Simulation summary

- Ac2InTe (space group Cmcm, #63): r²SCAN+rVV10 mean atomic volume 36.8 Å³/atom
- Yb2Te5O13 (space group P-1, #2): DFT-r2SCAN (remark: the magnetic order is undecided) maximum on-site magnetic moment 0.94 μB, μ_0M_s 0.00 T, energy by which FM order is favored over the best competing order 0.0 meV per magnetic atom
- Ga2SbP (space group I-42d): DFT-HSE06 calculated minimum direct energy gap 1.61 eV
- SiSeS (space group P2_1/c, #14), Ti-on-Si substitution: the study of a defect (r²SCAN+rVV10, against HSE06's band edges, with one trapped carrier's self-interaction removed) defect formation energy for a midgap Fermi level, minimized over the allowed atomic chemical potentials 0.97 eV